Calculated properties

Calculations on AgNCO [#11] with TM yield a theoretical band gap of 2.17 eV. Calculations on neutral H in an interstitial position (H$_{i}$) in RbAuS$_2$O$_8$ [#2] (36-atom cell, μ$_i$ = μ$_i$(pure element)) with HSE06 yield a formation energy of -0.58 eV. Calculations on a neutral Sc-on-Bi antisite (Sc$_{Bi}$) in Sc$_5$Si$_2$Bi [#69] (32 atoms/cell) with HSE06 yield a density of states within about 0.4 eV of the Fermi level of 0.810 states/eV per atom. Calculations on the (110) face of intermetallic ScAg$_2$Zn [#99] (slab thickness = 4.7 Å) with N12 (remark: doubtful: it includes the strain energy of another functional's geometry) yield a surface energy of 1.05 J/m2. Calculations on neutral H in an interstitial position (H$_{i}$) in intermetallic Sc$_4$Pd$_2$AgIn [#166] (32-atom cell, μ$_i$ = μ$_i$(pure element)) with r2SCAN+D3(BJ)-ATM+SOC (remark: doubtful: it includes the strain energy of another functional's geometry) yield a formation energy of -0.26 eV. Calculations on a neutral Hf-on-Co antisite in ScHf2Co4Si4 [C2/m] (33-atom cell) with r2SCAN yield a density of states within about 0.4 eV of the Fermi level of 0.516 states/eV per atom. Calculations on ZrCrTa$_2$C$_4$ (zirconium chromium tantalum carbide) [#12] with HSE06 yield a theoretical band gap of 0.00 eV. Calculations on Ga$_2$Al$_3$BSb$_6$ [#8] with r2SCAN yield a formation energy of -0.06 eV/atom. With optB88-vdW, we obtain for Sb substituting for Pb in Hf5CuPb3 [P63/mcm] (1 in 12) a density of states within about 0.4 eV of the Fermi level of 0.714 states/eV per atom. Calculations on Sn replacing In (Sn$_{In}$) (site 3 of 3) in ordered CuIn$_{0.75}$Al$_{0.25}$Se$_2$ [#1] (substituted fraction x = 1/6) with PBEsol+D3(BJ) (remark: doubtful: it includes the strain energy of another functional's geometry) yield a substitution energy of 0.95 eV. With HSE06, we obtain for the (11-20) surface of BaZnGe [P63/mmc] (8.8 Å film) (remark: doubtful: this k-mesh is coarse for a metal) an ionization potential of 3.13 eV. With r2SCAN, we obtain for S replacing O (S$_{O}$) in Y$_3$InO (yttrium indium oxide) [#194] (substituted fraction x = 1/6) a substitution energy of 2.95 eV. With MACE-MPA-0 (machine-learned potential), we obtain for a neutral Rb vacancy (V$_{Rb}$) in RbMg$_4$Sb$_3$ (rubidium magnesium antimonide) [#123] (32-atom cell, μ$_i$ = μ$_i$(pure element)) a formation energy of 1.58 eV. With HSE06, we obtain for the (311) surface of Te [Pm-3m] (9.5 Å film) a work function of 5.07 eV. Experiment gives Te (A8, P3121) a work function of 4.73 eV (thermionic). Calculations on the (11-20) face of intermetallic CoNi$_2$Cu$_5$ [#160] (slab thickness = 3.7 Å) with r2SCAN yield a spin polarisation near the Fermi level of -46.81 % and a largest spin moment on one atom of 2.095 μB. Calculations on a neutral In vacancy (V$_{In}$) (site 2 of 3) in In$_3$GaAl$_3$N$_7$ (indium gallium aluminum nitride) [#160] (42 atoms/cell) with PBEsol (remark: doubtful: the moment doesn't fit the electron count, so bands are partly filled on this k-mesh) yield a net spin moment of the cell of 2.75 μB and a largest spin moment on one atom of 0.571 μB.